Computed values

Within HSE, C6H4Ag2AsNO6 [P21] is found to have a calculated bandgap energy of 2.03 eV.

the lithium cadmium germanide Li2CdGe [Fm-3m] was studied in r²SCAN, where its unscreened Drude plasma frequency ħω_p equals 6.43 eV, its lowest plasmon energy equals 11.47 eV, its α_s (opaque sample) equals 33 %, its luminous transmittance of a 10 nm thick film equals 8 % and its mean imaginary part of the interband dielectric function from 800 to 2500 nm equals 7.7.

intermetallic Fe4NiAl5 [Pmmm] was studied in r²SCAN, where its shear modulus G equals 66.1 GPa, its tensile modulus equals 167 GPa, its Poisson's coefficient ν equals 0.26, its theoretical density equals 5.57 g/cm3, its bulk modulus of elasticity equals 111 GPa and its universal anisotropy index A^U equals 5.6.

intermetallic Ti2Sn3 [Cmce] was studied in r²SCAN, where its formation energy from the elements equals -0.30 eV/atom.

Within r²SCAN, TaVPd [P4/nmm] is found to have an optical dielectric constant (real part, 633 nm) of 4.8 and an absorptive part ε_2 of the complex permittivity for 633 nm light of 30.

Within r²SCAN, La8Ge5Se [I-4] is found to have a shortest La–Ge distance of 3.05 angstrom and a shortest La–Se distance of 3.10 angstrom.

Within r²SCAN, MgRhGa [P-62m] is found to have an EFG V_zz (Mg) of 0.92 ×10²¹ V/m², a η_Q(Mg) of 0.02, a magnitude of e²qQ/h at the Mg site of 4.41 MHz, a position of the highest-frequency peak in the magnesium NQR spectrum of 1.32 MHz, an EFG V_zz (Ga) of -2.98 ×10²¹ V/m² and a η_Q(Ga) of 0.55.

pseudowollastonite-type barium metagermanate [C2/c] was studied in r²SCAN, where its stiffness matrix element C46 equals 1.5 GPa.